DFT results

a-ZrO$_{2}$ covered by largely disordered Pb$_{3}$Pt, interfacial oxygen 7 nm⁻² / r2SCAN (remark: a learned potential made the glass) / work function of the parted electrode: 4.474 eV
NiTe$_{2}$/single-layer WSSe (Se side down) contact / r2SCAN+rVV10 with HSE06 band edges (remark: this method failed a lab check: a barrier's change between two contacts, against spectra) / electron barrier: 1.228 eV / hole barrier: 0.702 eV
Pm-3m YZn(100) on Im-3m Mo(100) / r2SCAN+rVV10 / work of separation: 3.97 J/m² / shortest distance across: 2.55 Å / contact potential: 0.30 eV
a-ZrO$_{2}$ covered by largely disordered AgPb, interfacial oxygen 7 nm⁻² / r2SCAN (remark: a learned potential made the glass; this method failed its lab check) / effective work function: 4.811 eV
film of hexagonal ZnO(10-10) on cubic ZrO$_{2}$(111) / r2SCAN+rVV10 with HSE06 band edges / valence offset (film less substrate): 0.43 eV / conduction offset (film less substrate): -2.04 eV
Hf$_{2}$Si/Si(100) stack, with Ag segregated at the interface / r2SCAN / interface energy: 1.17 J/m²
In0.6875Al0.3125As0.3125Sb0.6875/GaSb on GaSb(001) / HSE06 with spin–orbit coupling / electron barrier from the first layer into the second: 0.147 eV / hole barrier from the first layer into the second: -0.166 eV / computed first layer's gap: 0.609 eV / computed second layer's gap: 0.589 eV
Be in place of Si at the interface of GaP on Si(001), 1.69×10¹⁴ per cm² / r2SCAN / segregation energy (from the interior of Si): -1.06 eV